DFT results

1. interstitial oxygen near the interface between amorphous HfO$_2$ and the underlying amorphous In$_2$O$_3$, distance to interface 2 = 3.0 Å, in a-HfO$_2$, local coordination 3 Hf + 1 O at q = 0, 3 Hf at q = -2: r2SCAN (remark: one site in one model; a metastable level in HSE06; the same calculation in HSE06 missed its lab check) -1/-2 trap level above the valence band edge of amorphous In$_2$O$_3$ 0.89 eV